First-principles data

Formula & Space group & System & Theory & Remark & Result \\
\hline
Nb3SBr6Cl & No. 8 & wavelength: 355, thickness: 2000, diameter: 50, bias: 3, gap: HSE06, bands: semilocal & AMSET (on r2SCAN's bands) & - & electron mobility (μe) in the PD 3.8 cm²/Vs; hole drift mobility in the photodiode 1.4 cm²/Vs \\
In6S7 & No. 11 & - & AMSET (on HSE06's bands) & - & electron mobility (μe) in the PD 35.0 cm²/Vs; hole drift mobility in the photodiode 28.6 cm²/Vs \\
tetragonal YOF & No. 129 & - & AMSET (on r2SCAN's bands) & - & electron mobility (μe) in the PD 19.2 cm²/Vs; hole drift mobility in the photodiode 4.6 cm²/Vs \\
α-GaAsO4 & - & wavelength: 193, thickness: 1000, diameter: 30, bias: 2, gap: G0W0, bands: semilocal & AMSET (on r2SCAN's bands) & - & electron mobility (μe) in the PD 49.7 cm²/Vs; hole drift mobility in the photodiode 1.2 cm²/Vs \\
ZnNa2Si3O8 & No. 4 & wavelength: 193, thickness: 2000, diameter: 80, bias: 5, gap: HSE06, bands: semilocal, hole mobility: 0.27 & AMSET (on r2SCAN's bands) & with an input set by hand & electron mobility (μe) in the PD 20.9 cm²/Vs \\
AgCuHgSiS4 & I-4 & - & AMSET (on HSE06's bands) & - & electron mobility (μe) in the PD 121.3 cm²/Vs; hole drift mobility in the photodiode 10.4 cm²/Vs \\
In2ZnTeSe3 & No. 10 & - & AMSET (on HSE06's bands) & - & electron mobility (μe) in the PD 280.1 cm²/Vs; hole drift mobility in the photodiode 61.8 cm²/Vs \\
CsPbI3 & Pnma & - & AMSET (on r2SCAN's bands) & - & electron mobility (μe) in the PD 6.6 cm²/Vs; hole drift mobility in the photodiode 2.3 cm²/Vs \\
pyrite-type GeO2 & - & - & AMSET (on r2SCAN's bands) & - & electron mobility (μe) in the PD 583.0 cm²/Vs; hole drift mobility in the photodiode 10.1 cm²/Vs \\
Hg3BeS4 & I-42m & - & AMSET (on r2SCAN's bands) & - & electron mobility (μe) in the PD 226.0 cm²/Vs; hole drift mobility in the photodiode 13.3 cm²/Vs \\
Ge3MoO6 & C2/c & - & AMSET (on r2SCAN's bands) & - & electron mobility (μe) in the PD 3.4 cm²/Vs; hole drift mobility in the photodiode 6.5 cm²/Vs \\
Sm2Ge2O7 & No. 12 & - & AMSET (on r2SCAN's bands) & - & electron mobility (μe) in the PD 24.8 cm²/Vs; hole drift mobility in the photodiode 1.2 cm²/Vs \\
CdSiN2 & No. 33 & - & AMSET (on r2SCAN's bands) & - & electron mobility (μe) in the PD 214.8 cm²/Vs; hole drift mobility in the photodiode 34.4 cm²/Vs \\
HgIn2S4 & Fd-3m & - & AMSET (on r2SCAN's bands) & - & electron mobility (μe) in the PD 416.0 cm²/Vs; hole drift mobility in the photodiode 8.8 cm²/Vs \\
Sn3Cd2O8 & No. 12 & - & AMSET (on r2SCAN's bands) & - & electron mobility (μe) in the PD 161.8 cm²/Vs; hole drift mobility in the photodiode 5.4 cm²/Vs \\
sulvanite NbCu3Se4 & - & wavelength: 355, thickness: 2000, diameter: 80, bias: 5, gap: HSE06, bands: semilocal, electron mobility: 22, hole mobility: 50 & a device simulation on DFT inputs & with an input set by hand & electron mobility (μe) in the PD 22.0 cm²/Vs; hole drift mobility in the photodiode 50.0 cm²/Vs \\
RaNiS2 & Cmcm & wavelength: 430, thickness: 400, diameter: 20, bias: 0.8, gap: HSE06, bands: semilocal, electron mobility: 26 & a device simulation on DFT inputs & with an input set by hand & electron mobility (μe) in the PD 26.0 cm²/Vs \\
Zn4MgO5 & No. 156 & - & AMSET (on r2SCAN's bands) & - & electron mobility (μe) in the PD 181.3 cm²/Vs; hole drift mobility in the photodiode 12.4 cm²/Vs \\
alpha-La2S3 & - & - & AMSET (on r2SCAN's bands) & - & electron mobility (μe) in the PD 46.5 cm²/Vs; hole drift mobility in the photodiode 14.0 cm²/Vs \\
ZnMg2Te3 & No. 9 & wavelength: 355, thickness: 2000, diameter: 80, bias: 5, gap: HSE06, bands: semilocal, shift: 0.58 & AMSET (on r2SCAN's bands) & with an input set by hand & electron mobility (μe) in the PD 273.7 cm²/Vs; hole drift mobility in the photodiode 34.3 cm²/Vs \\
In2Ag2TeS3 & No. 5 & - & AMSET (on HSE06's bands) & - & electron mobility (μe) in the PD 384.3 cm²/Vs; hole drift mobility in the photodiode 34.8 cm²/Vs \\
TlTeI3 & P21/c & wavelength: 355, thickness: 2000, diameter: 50, bias: 3, gap: HSE06, bands: semilocal & AMSET (on r2SCAN's bands) & - & electron mobility (μe) in the PD 5.3 cm²/Vs; hole drift mobility in the photodiode 2.8 cm²/Vs \\
AlZnSbTe & No. 25 & wavelength: 355, thickness: 2000, diameter: 80, bias: 5, gap: HSE06, bands: semilocal & AMSET (on r2SCAN's bands) & - & electron mobility (μe) in the PD 463.2 cm²/Vs; hole drift mobility in the photodiode 281.9 cm²/Vs \\
Sn3Zn2O8 & No. 12 & - & AMSET (on r2SCAN's bands) & - & electron mobility (μe) in the PD 199.6 cm²/Vs; hole drift mobility in the photodiode 4.9 cm²/Vs \\
ZnMg4O5 & No. 12 & - & AMSET (on r2SCAN's bands) & - & electron mobility (μe) in the PD 176.8 cm²/Vs; hole drift mobility in the photodiode 15.9 cm²/Vs \\
CdMg2O3 & No. 71 & wavelength: 193, thickness: 1200, diameter: 40, bias: 3, gap: HSE06, bands: semilocal & AMSET (on r2SCAN's bands) & - & electron mobility (μe) in the PD 126.0 cm²/Vs; hole drift mobility in the photodiode 10.3 cm²/Vs \\
WHg3O6 & No. 2 & - & AMSET (on r2SCAN's bands) & - & electron mobility (μe) in the PD 36.7 cm²/Vs; hole drift mobility in the photodiode 2.2 cm²/Vs \\
Ca2HfO4 & Pbca & wavelength: 165, thickness: 2000, diameter: 50, bias: 3, gap: HSE06, bands: semilocal & AMSET (on r2SCAN's bands) & - & electron mobility (μe) in the PD 25.0 cm²/Vs; hole drift mobility in the photodiode 2.5 cm²/Vs \\
Ga2Si2O7 & No. 15 & wavelength: 193, thickness: 2000, diameter: 80, bias: 5, gap: HSE06, bands: semilocal & AMSET (on r2SCAN's bands) & - & electron mobility (μe) in the PD 86.1 cm²/Vs; hole drift mobility in the photodiode 1.8 cm²/Vs \\